Calculated properties

Task: estimate the HSE06+D3(BJ) result for a dangling bond on an O atom bonded to two Hf, near the interface between amorphous HfO$_2$ and 1L WS$_2$ (1.2 Å into the a-HfO$_2$ from interface 1) (remark: one site in one model; one charge is only metastable; the glass itself may hold the carrier; this method missed its lab check; includes rebonding).
Answer: vertical level above valence band of monolayer WS2 (charge 0 to -1) 1.33 eV, E$_{rel}$ (q: 0 → -1, after the vertical transition) 1.71 eV and total mass-weighted displacement, 0/-1 10.9 amu^½ Å